Within HSE06 + SOC, holes in InAlSe2 (C2/c, no. 15) is found to have a highest power factor over relaxation time (300 K) of 5.7 ×10¹⁰ W/(m K² s), a highest power factor over relaxation time (600 K) of 16 ×10¹⁰ W/(m K² s) and a highest power factor over relaxation time (900 K) of 32 ×10¹⁰ W/(m K² s). Holes in RbCu2VS4 (Ama2) was studied in r²SCAN + SOC (remark: The undoped crystal's own electrons and holes change the coefficient by 10 μV/K or more up to 10¹⁸ per cm³ at 900 K, and the second set's often at heavier doping and lower temperature too. Those values hang on the gap, and on giving electrons and holes the same relaxation time. r2SCAN usually makes a gap too narrow. HSE06 gives these bands a gap of 2.13 eV), where its highest power factor over relaxation time (300 K) equals 20 ×10¹⁰ W/(m K² s), its highest power factor over relaxation time (600 K) equals 35 ×10¹⁰ W/(m K² s) and its highest power factor over relaxation time (900 K) equals 40 ×10¹⁰ W/(m K² s). Within r²SCAN + SOC, electrons in MgZnO2 (I-42d) is found to have a highest power factor over relaxation time (300 K) of 2.3 ×10¹⁰ W/(m K² s), a highest power factor over relaxation time (600 K) of 6.3 ×10¹⁰ W/(m K² s) and a highest power factor over relaxation time (900 K) of 11 ×10¹⁰ W/(m K² s). Electrons in Zn2(HPO3)2·5H2O (P-1) was studied in HSE06 + SOC, where its highest power factor over relaxation time (300 K) equals 4.1 ×10¹⁰ W/(m K² s), its highest power factor over relaxation time (600 K) equals 11 ×10¹⁰ W/(m K² s) and its highest power factor over relaxation time (900 K) equals 16 ×10¹⁰ W/(m K² s). Electrons in Bi3ScO7 (C2221, no. 20) was studied in r²SCAN + SOC (remark: The undoped crystal's own electrons and holes change the coefficient by 10 μV/K or more up to 10²⁰ per cm³ at 300 K, up to 10²¹ at 600 K and up to 10²¹ at 900 K, and the second set's often at heavier doping and lower temperature too. Those values hang on the overlap, and on giving electrons and holes the same relaxation time. r2SCAN can close a real gap. HSE06 gives these bands a gap of 0.12 eV), where its highest power factor over relaxation time (300 K) equals 9.0 ×10¹⁰ W/(m K² s), its highest power factor over relaxation time (600 K) equals 12 ×10¹⁰ W/(m K² s) and its highest power factor over relaxation time (900 K) equals 7.6 ×10¹⁰ W/(m K² s). Within r²SCAN + SOC, electrons in Al3BC (P63/mmc, no. 194) (remark: The undoped crystal's own electrons and holes change the coefficient by 10 μV/K or more up to 10¹⁹ per cm³ at 900 K, and the second set's often at heavier doping and lower temperature too. Those values hang on the gap, and on giving electrons and holes the same relaxation time. r2SCAN usually makes a gap too narrow. HSE06 gives these bands a gap of 0.99 eV) is found to have a highest power factor over relaxation time (with a coefficient of at least 100 microvolt per K, 600 K) of 26 ×10¹⁰ W/(m K² s) and a highest power factor over relaxation time (with a coefficient of at least 100 microvolt per K, 900 K) of 59 ×10¹⁰ W/(m K² s). Electrons in SnGeO3 (R-3, no. 148) was studied in r²SCAN + SOC, where its highest power factor over relaxation time (300 K) equals 19 ×10¹⁰ W/(m K² s), its highest power factor over relaxation time (600 K) equals 38 ×10¹⁰ W/(m K² s) and its highest power factor over relaxation time (900 K) equals 55 ×10¹⁰ W/(m K² s). Within r²SCAN + SOC, electrons in Ca2Sb2O7 (Imma) is found to have a highest power factor over relaxation time (300 K) of 2.4 ×10¹⁰ W/(m K² s), a highest power factor over relaxation time (600 K) of 6.7 ×10¹⁰ W/(m K² s) and a highest power factor over relaxation time (900 K) of 12 ×10¹⁰ W/(m K² s). Electrons in Hg2Cd2ZnSe5 (I-4m2) was studied in r²SCAN + SOC (remark: The undoped crystal's own electrons and holes change the coefficient by 10 μV/K or more up to 10¹⁸ per cm³ at 600 K and up to 10¹⁸ at 900 K, and the second set's often at heavier doping and lower temperature too. Those values hang on the gap, and on giving electrons and holes the same relaxation time. r2SCAN usually makes a gap too narrow. HSE06 gives these bands a gap of 0.68 eV), where its highest power factor over relaxation time (300 K) equals 0.75 ×10¹⁰ W/(m K² s), its highest power factor over relaxation time (600 K) equals 2.2 ×10¹⁰ W/(m K² s) and its highest power factor over relaxation time (900 K) equals 4.1 ×10¹⁰ W/(m K² s). Holes in CaNb2O6 (Pbam, no. 55) was studied in HSE06 + SOC, where its highest power factor over relaxation time (300 K) equals 11 ×10¹⁰ W/(m K² s), its highest power factor over relaxation time (600 K) equals 24 ×10¹⁰ W/(m K² s) and its highest power factor over relaxation time (900 K) equals 36 ×10¹⁰ W/(m K² s). Within r²SCAN + SOC, electrons in OsGe2 (C2/m, no. 12) (remark: The undoped crystal's own electrons and holes change the coefficient by 10 μV/K or more up to 10²⁰ per cm³ at 300 K, up to 10²⁰ at 600 K and up to 10²¹ at 900 K, and the second set's often at heavier doping and lower temperature too. Those values, of which some even have their sign reversed, hang on the overlap, and on giving electrons and holes the same relaxation time. HSE06 gives these bands a gap of 0.22 eV) is found to have a highest power factor over relaxation time (300 K) of 7.6 ×10¹⁰ W/(m K² s), a highest power factor over relaxation time (600 K) of 24 ×10¹⁰ W/(m K² s) and a highest power factor over relaxation time (900 K) of 30 ×10¹⁰ W/(m K² s). Holes in Ba2ZnSbP (P21/m, no. 11) was studied in r²SCAN + SOC (remark: The undoped crystal's own electrons and holes change the coefficient by 10 μV/K or more up to 10¹⁸ per cm³ at 600 K and up to 10¹⁹ at 900 K, and the second set's often at heavier doping and lower temperature too. Those values hang on the gap, and on giving electrons and holes the same relaxation time. r2SCAN usually makes a gap too narrow. HSE06 gives these bands a gap of 0.92 eV), where its highest power factor over relaxation time (300 K) equals 4.9 ×10¹⁰ W/(m K² s), its highest power factor over relaxation time (600 K) equals 13 ×10¹⁰ W/(m K² s) and its highest power factor over relaxation time (900 K) equals 18 ×10¹⁰ W/(m K² s).